{"formula": "hydroxyl-covered monoclinic HfO₂(1̄11) with OH densities of 2.3 nm⁻² (terminal) and 2.3 nm⁻² (bridging)", "case": "surface Hf atom (bonded to 6 O, and to N of the adsorbate; 1.5 Å below the adsorbate-free surface's top heavy atom) beside the adsorbed product of the step O-H* + O-Hf(C5H5)(NMe2)2* → (O)2Hf(C5H5)(NMe2)* + HNMe2 (earlier: HfCp(NMe2)3 binds at O-H and loses NMe2 as HNMe2), coverage = 0.76/nm2", "xc": "r2SCAN on r2SCAN+rVV10 geometries", "remark": "the product may have lower forms", "Bader charge of Hf (ground state) [e]": 2.64, "Bader charge of Hf (with the core hole, counting its charge) [e]": 2.75}
{"formula": "HfZrO4", "sg": "Pc", "case": "S on O's site, polar orthorhombic phase, Hf and Zr in alternate (001) planes, charge 0, on the O site with 2 Hf at 2.04 to 2.14 Å and 1 Zr at 2.17 Å, atom: Hf with 6 O at 2.06 to 2.24 Å and 1 S at 2.35 Å, 2.4 Å from the defect", "xc": "r2SCAN", "Bader charge of Hf (ground state) [e]": 2.53, "change in the Bader charge of Hf (from the perfect crystal) [e]": -0.13}
{"formula": "one Hf atom on free-standing monolayer 1H-MoS2 with one S vacancy in the upper face", "case": "where it lands from above", "xc": "r2SCAN+rVV10", "Bader charge of Hf [e]": 1.37, "Hirshfeld moment of Hf [μB]": 0.00, "net spin moment [μB]": 0, "shortest Hf-Mo distance [Å]": 2.69}
{"formula": "α-cristobalite SiO₂(101) with 4.9 Q³ silanols/nm²", "case": "Hf atom (in Cl2Hf; bonded to 2 Cl, and to 2 O of the surface) of the adsorbed product of the step O-H* + O-HfCl3* → (O)2HfCl2* + HCl (earlier: HfCl4 binds at O-H and loses Cl as HCl), coverage = 0.61/nm2", "xc": "r2SCAN on r2SCAN+rVV10 geometries", "remark": "the product may have lower forms", "Bader charge of Hf (ground state) [e]": 2.48, "Bader charge of Hf (with the core hole, counting its charge) [e]": 2.57, "adsorbate's gain of Bader electrons with the core hole (which overstates the charge transfer)": 0.44}
{"formula": "hydroxylated α-Al2O3(0001), with 15.3 bridging OH per nm²", "case": "Hf atom (bonded to 4 F, and to 3 O of the surface) of intact adsorbed HfF4, coverage 0.73 per nm²", "xc": "r2SCAN on r2SCAN+rVV10 geometries", "Bader charge of Hf (ground state) [e]": 2.75, "Bader charge of Hf (with the core hole, counting its charge) [e]": 2.98, "adsorbate's gain of Bader electrons with the core hole (which overstates the charge transfer)": 0.29}
{"formula": "clean GaAs(110) slab", "case": "Hf atom (in C6H18HfN3; bonded to 3 N, and to 2 As of the surface) of the adsorbed product of the step Hf(NMe2)4 → Hf(NMe2)3* + NMe2*, coverage = 0.74/nm2", "xc": "r2SCAN on r2SCAN+rVV10 geometries", "remark": "the product may have lower forms; less sure, as electrons probably drifted into a level that the hole pulls down", "Bader charge of Hf (with the core hole, counting its charge) [e]": 2.01, "adsorbate's gain of Bader electrons with the core hole (which overstates the charge transfer)": 0.53}
{"formula": "one Hf atom on substrate-free monolayer 1H-MoSe₂ with a Mo-centred vacancy including three of its first-shell Se atoms (cut from the top face)", "case": "at its adsorption site for approach from above", "xc": "r2SCAN+rVV10", "Bader charge of Hf [e]": 1.60, "Hirshfeld moment of Hf [μB]": 0.28, "net spin moment [μB]": 2, "shortest Hf-Se distance [Å]": 2.54, "shortest Hf-Mo distance [Å]": 3.00}
{"formula": "metal-insulator-metal stack of monoclinic (010) HfO₂ with (001) TiN electrodes and an additional oxygen dose of 7.5 × 10¹⁴ atoms/cm²", "case": "Hf atom (bonded to 6 O at 1.96 to 2.23 Å; 3.0 Å into the monoclinic HfO2(010) from the electrode's outer plane) in a stack", "xc": "r2SCAN", "remark": "one small model of the interface", "Bader charge of Hf (ground state) [e]": 2.70, "gain of electrons on the atom with a core hole (in the bands within about 1 eV of the Fermi level)": 0.09}
{"formula": "Si(100)-p(2×2) (clean, buckled dimers)", "case": "Hf atom (bonded to 3 N and 5 C, and to Si of the surface) of intact adsorbed HfCp(NMe2)3, coverage = 0.85/nm2", "xc": "r2SCAN on r2SCAN+rVV10 geometries", "remark": "partly dissociated, with a bond stretched by over 18%", "Bader charge of Hf (ground state) [e]": 2.15}
{"formula": "amorphous Si3N4 with 4.3 NH2 and 4.3 NH per nm²", "case": "Hf atom (bonded to 4 Cl, and to 2 N of the surface) of intact adsorbed HfCl4, coverage 0.86 per nm²", "xc": "r2SCAN on r2SCAN+rVV10 geometries", "remark": "one small patch, and a learned potential made the glass; the surface is metastable, as it has a lower form; less sure, as electrons probably drifted into a level that the hole pulls down", "Bader charge of Hf (with the core hole, counting its charge) [e]": 2.41, "adsorbate's gain of Bader electrons with the core hole (which overstates the charge transfer)": 0.34}
{"formula": "O-precovered Ru(0001) (0.25 ML, hcp sites, 2×2)", "case": "Hf atom (bonded to 4 I, and to O and 2 Ru of the surface) of intact adsorbed HfI4, coverage = 0.99/nm2", "xc": "r2SCAN on r2SCAN+rVV10 geometries", "remark": "partly dissociated, with a bond stretched by over 18%; a bond of the surface opens", "Bader charge of Hf (ground state) [e]": 1.99, "Bader charge of Hf (with the core hole, counting its charge) [e]": 1.67, "adsorbate's gain of Bader electrons with the core hole (which overstates the charge transfer)": 1.10}
{"formula": "one Hf atom on a free-standing trigonal-prismatic (1H) WS₂ monolayer missing two adjacent S atoms from its upper face", "case": "at its adsorption site for approach from above", "xc": "r2SCAN+rVV10", "Bader charge of Hf [e]": 1.32, "Hirshfeld moment of Hf [μB]": 0.00, "net spin moment [μB]": 0, "shortest Hf-W distance [Å]": 2.68, "shortest Hf-S distance [Å]": 2.76}